With DFT-PBE, we obtain for B<sub>8</sub>NbTaTi<sub>2</sub> [Pmmm, #47] an average DOS within approximately ±0.4 eV of the Fermi level of 0.250 states/eV per atom. Experiment gives HfN (Fm-3m) a work function of 3.7 eV. With DFT-PBEsol, we obtain for the (001) face of B1 hafnium(III) nitride (film thickness 11.3 Å) an electron work function of 2.31 eV. Calculations on the (11-20) face of hexagonal molybdenum monophosphide (film thickness 4.9 Å) with DFT-PBEsol (remark: doubtful) yield an average DOS within approximately ±0.2 eV of the Fermi level of 0.396 states/eV per atom. With rSCAN, we obtain for the (010) face of GePt<sub>2</sub>Si [P2<sub>1</sub>/m, #11] (film thickness 7.4 Å) (remark: doubtful: it includes the strain energy of another functional's geometry) a surface energy of 1.34 J m-2. Calculations on HfN<sub>2</sub>Zr [P-6m2, #187] with DFT-HSE06 yield a calculated band gap of 0.00 eV. Calculations on Mn substituting for Ni in KNi2Se2 [I4/mmm] (1 in 10) with PET-OMat-S (machine-learned potential) yield a substitution energy of -0.62 eV. Experimentally, bulk PbS (rocksalt, Fm-3m) has a smallest direct gap of 0.41 eV (300 K). Calculations on the (001) face of galena (lead monosulfide) (film thickness 11.9 Å) with DFT-PBE yield a calculated minimum direct band gap of 1.439 eV. Calculations on AgAs<sub>2</sub>LaZn [P3m1, #156] with PBE+D3(BJ) (remark: doubtful: it includes the strain energy of another functional's geometry) yield an E<sub>f</sub> of -0.66 eV per atom. Calculations on the (100) face of Ba<sub>2</sub>S<sub>4</sub>Zr [I4/mmm, #139] (film thickness 12.3 Å) with DFT-PBEsol yield a calculated band gap of 0.82 eV. Calculations on the (010) face of Cu<sub>3</sub>In<sub>2</sub>O<sub>6</sub>Sc [C2/m, #12] (film thickness 14.8 Å) with DFT-PBEsol yield an electron affinity χ of 3.70 eV. Calculations on In substituting for Sn in inverse spinel Mg2SnO4 [Imma] (1 in 4) with DFT-PBE yield a total spin magnetic moment of the cell of 1 μ_B and a maximum spin magnetic moment on a single atom of 0.210 μ_B. In the lab, K (Im-3m) shows a mean surface energy of 0.12 J/m². Calculations on the (111) face of body-centered cubic elemental potassium (film thickness 12.2 Å) with PBE+D2 (remark: doubtful: it includes the strain energy of another functional's geometry) yield a surface energy of 0.15 J m-2. Calculations on a neutral Sc-on-Ti antisite (Sc<sub>Ti</sub>) in H<sub>4</sub>ScTi [R-3m, #166] (24-site supercell, all Δμ = 0 relative to the elemental phases) with DFT-PBEsol yield a formation energy E<sub>f</sub> of -0.53 eV. With optB88-vdW, we obtain for a neutral Se-on-Sn antisite (Se<sub>Sn</sub>) in Se<sub>4</sub>SnTa [P-3m1, #164] (simulation box of 24 atoms) an average DOS within approximately ±0.4 eV of the Fermi level of 0.321 states/eV per atom. Calculations on CPbSSi [R3m, #160] with PBE+D3(BJ) yield an electron band mass of 0.26 m₀. With DFT (LDA), we obtain for the (11-20) face of BeS<sub>3</sub>Zn<sub>2</sub> [P3m1, #156] (film thickness 5.5 Å) an E<sub>vac</sub> − E<sub>VBM</sub> of 6.42 eV. Calculations on the (11-20) surface of NiAs-type NiBi [P63/mmc] (4.1 Å film) with DFT-PBEsol yield an electron work function of 3.89 eV. With DFT-PBEsol, we obtain for the (11-20) surface of MoN [P63/mmc] (5.7 Å film) an average DOS within approximately ±0.2 eV of the Fermi level of 0.568 states/eV per atom. Calculations on a neutral S-site vacancy (V<sub>S</sub>) (next to 1 Li and 3 Zr) in CuLiS<sub>8</sub>Zr<sub>4</sub> [I-4m2, #119] (28-site supercell, all Δμ = 0 relative to the elemental phases) with PET-MAD-S 1.6 (machine-learned potential) yield a formation energy E<sub>f</sub> of 4.20 eV. Calculations on Cd incorporated on the Al sublattice (Cd<sub>Al</sub>) in AlGaN<sub>2</sub> [C222, #21] (-1.5% equibiaxial strain in (110) ∥ cubic {100}, replacing 1 in every 8) with PW91 (remark: doubtful: the moment doesn't fit the electron count, so bands are partly filled on this k-mesh) yield a total spin magnetic moment of the cell of 0.616 μ_B and a maximum spin magnetic moment on a single atom of 0.084 μ_B. With DFT-r2SCAN, we obtain for the (001) face of CrB-type nickel monoboride (film thickness 7.4 Å) an average DOS within approximately ±0.2 eV of the Fermi level of 0.301 states/eV per atom. With r2SCAN+rVV10, we obtain for the (010) face of orthorhombic copper germanium selenide [Imm2, #44] (film thickness 17.8 Å) (remark: doubtful) an average DOS within approximately ±0.2 eV of the Fermi level of 0.134 states/eV per atom. Calculations on the (010) face of strontium sulphite [P2<sub>1</sub>/m, #11] (film thickness 15.7 Å) with HSE06@PBE yield a calculated minimum direct band gap of 5.489 eV. With DFT-PBEsol, we obtain for a neutral Ta-site vacancy (V<sub>Ta</sub>) in Al<sub>6</sub>TaTi [Cmmm, #65] (simulation box of 32 atoms) an average DOS within approximately ±0.4 eV of the Fermi level of 0.336 states/eV per atom. Calculations on Co4Si3Ge [R3] with DFT-PBE yield a volume of 11.3 Å^3/atom. With DFT-PBEsol, we obtain for the (110) face of zincblende mercury(II) selenide (film thickness 6.5 Å) a surface energy of 0.23 J m-2. Calculations on a neutral Ge-site vacancy (V<sub>Ge</sub>) (site 2 of 5) in GeSi [P1, #1] (simulation box of 30 atoms) with LAK (remark: doubtful: a label or description may not fit the structure that was computed) yield a calculated gap between the highest occupied and lowest unoccupied levels of 0.000 eV. Calculations on the (110) face of BrCl<sub>2</sub>Na<sub>3</sub> [I4/mmm, #139] (film thickness 11.4 Å) with PBE0@PBE yield an E<sub>vac</sub> − E<sub>VBM</sub> of 7.84 eV. Experimentally, Sb2Se3 (Pnma) has a band gap of 1.2 eV (orthorhombic). With HSE06@PBE, we obtain for Sb2Se3 [Pnma] a calculated band gap of 1.19 eV. Calculations on the (11-20) face of C<sub>2</sub>WZr [P-6m2, #187] (film thickness 9.1 Å) with PET-OMAD-S (machine-learned potential) yield a surface energy of 2.67 J m-2. Calculations on a freestanding sheet of kawazulite (Bi<sub>2</sub>SeTe<sub>2</sub>) (1 layer thick) with vdW-DF2 yield an E<sub>vac</sub> − E<sub>VBM</sub> of 5.75 eV. With HSEsol, we obtain for a sheet of Sb2STe2 (remark: doubtful) an E<sub>vac</sub> − E<sub>VBM</sub> of 6.12 eV.